Computed values

crystal & case & functional & remark & result \\
\hline
amorphous InZnO_x (In/Zn = 1/5) & O atom (neighbours Zn at 1.96 Å (which has 4 O), Zn at 1.99 Å (4 O), In at 2.12 Å (5 O), Zn at 2.19 Å (5 O)), defect-free, quenched sample 1, rearranged to a lower-energy structure, broadened by 1 eV, energy axis aligned to the experimental ZnO peak & r2SCAN with half a core hole & such values missed their lab check; a learned potential made the glass & rising-edge energy at 0.25 Mb in the O K-edge absorption spectrum 531.16 eV; center of mass of the O K-edge XAS spectrum between 528 and 548 eV 538.47 eV; O K-edge XAS peak position (1st of 3 peaks) 534.8 eV; O K-edge absorption peak energy (2nd of 3 peaks) 537.9 eV; photon energy at the 3rd of 3 O K-edge absorption maxima 546.5 eV \\
dried amorphous SiO2 substrate with exposed, strained silicon sites and 1.4 × 10¹⁴ free OH groups per cm² & C atom (bonded to 3 H and Hf, and to Si of the surface) of intact adsorbed HfCp2Me2, surface concentration Γ = 0.69 nm⁻² & HSE06 ΔSCF on r2SCAN+rVV10 geometries & not checked against measurements; one small patch, and a learned potential made the glass; the surface is metastable, as it has a lower form; partly dissociated, with a bond stretched by over 18%; at best metastable, as a reacted form is lower & core-level C 1s binding-energy shift (relative to C bonded to 3 H and Hf in gaseous HfCp2Me2) 2.64 eV \\
Sb_Ga-substituted α-Ga2O3 (R-3c) at an Sb fraction of 1.56% on the Ga site, 6.5×10²⁰ cm⁻³ & periodic dopants in charge state q = 0, undoped lattice parameters from r2SCAN, w/o SOC & DFT (r2SCAN) & not checked against measurements; one dopant per cell can't show mixed charge states & number of free carriers per dopant atom in the host bands 0.00 \\
Si3Ge (P-4m2) with Zn on 6.25% of the Ge sites (7.5×10²⁰ cm⁻³) & ordered alloy, periodic array of neutral dopants, at the undoped r2SCAN lattice, no spin-orbit coupling & DFT (r2SCAN) & not checked against measurements & distance of EF below the VB edge (undoped host, equal number of holes, jellium countercharge) 0.427 eV \\
BP (F-43m) with Mg on 1.56% of the B sites (6.7×10²⁰ cm⁻³) & periodic array of neutral dopants, at the undoped r2SCAN lattice, no spin-orbit coupling & LAK on r2SCAN geometries & not checked against measurements; its carriers are neither clearly free nor bound; the valence band edge is ill-defined & energy of the lowest VBM-derived level in the doped crystal relative to the undoped VBM -0.411 eV; SW of the lowest VBM sublevel 35 %; doping-induced shift of the second-lowest VBM-derived level 0.289 eV; spectral weight w of the second-lowest-lying state split from the VB edge 62 % \\
antiparallel MgBr2/GaSe heterobilayer with AbbA AcB stacking (MgBr2 on top) & stacking listed bottom to top, anions in uppercase, layers strained to a common in-plane lattice constant & HSE06-D3(BJ) on r2SCAN+rVV10 geometries & not checked against measurements & electrostatic potential difference (vacuum above minus vacuum below) 31.9 mV \\
bilayer of GaSe-type In2SSe (S-In-In-Se from the bottom) midway between AbbA BccB and AbbA CaaC stacking & bottom-up stacking notation, uppercase anions & optB86b-vdW & not checked against measurements & electrostatic potential difference (vacuum above minus vacuum below) 417.5 mV \\
bare GaAs(110) & intact adsorbed hexafluoroacetylacetone (enol), coverage 0.74 per nm² & r2SCAN on r2SCAN+rVV10 geometries & - & adsorbate-induced vacuum level shift relative to the adsorbate-free surface 0.54 eV \\
F on O's site in amorphous In-Ga-Zn oxide (In:Ga:Zn = 1:4:1) & at an O site originally bonded to Zn at 1.96 Å, Zn at 1.98 Å, Ga at 2.02 Å, In at 2.17 Å & HISS & a learned potential made the glass; not checked against measurements; one site in one model & Fermi level, counted upwards from the conduction band minimum, at which the ion takes two electrons and parts into a neutral O vacancy and a distant ion (charge +1) 0.01 eV \\
gaseous MgH(NiPr2) & name: (diisopropylamido)hydridomagnesium & ωB97M-V without VV10//ωB97X-D3(BJ) & - & dipole moment μ 1.23 D \\
gallium(III) nitride & Ru incorporated on the Ga sublattice, charge -1, spin 2, about Cs symmetry, nucleus: Ga with 4 N at 1.90 to 1.96 Å, 3.24 Å from the atom with the most spin, mean of 2 alike & hybrid DFT (HSE06) & the ground state is unsure; the isotropic part lacks core polarization & gallium-69 contact hyperfine constant 3.47 MHz; ⁶⁹Ga anisotropic hyperfine parameter b (A∥ = a + 2b) -0.55 MHz \\
Ge(100)-(2×1), with one OH and one H on each dimer, and every OH on the same side of the row & surface O atom (bonded to Ge, and to W of the adsorbate; level with the adsorbate-free surface's top heavy atom) beside the adsorbed product of the step O-H* + WF6 → O-WF5* + HF, coverage 0.78 per nm² & HSE06 ΔSCF on r2SCAN+rVV10 geometries & its lab check passed, but had no case like this; the product may have lower forms; less sure, as electrons probably drifted into a level that the hole pulls down & O 1s core ionization energy (relative to the vacuum level of the surface with no adsorbate, calibrated using one experimental peak) 536.52 eV \\